First-principles data

We ran ωB97M-V//ωB97X-D3(BJ) on gaseous PdCpH (name: (cyclopentadienyl)hydridopalladium) (remark: not checked against measurements; spin-contaminated; lacks the spin-orbit correction) and found that its VDE (anion) is 2.27 eV.
When gaseous Ge(OH)(iPr-amd) (name: (N,N'-diisopropylacetamidinato)(hydroxo)germanium) is calculated with B2GP-PLYP-D3(BJ)//ωB97X-D3(BJ) (remark: not checked against measurements; the ion is at best metastable), the anion vertical detachment energy (after anion rearrangement) is 0.99 eV.
When gaseous PtHMe(cod) (name: (1,5-cyclooctadiene)hydrido(methyl)platinum) is calculated with ωB97M-V//ωB97X-D3(BJ) (remark: not checked against measurements; the ion is at best metastable), the VDE (anion) is 0.20 eV.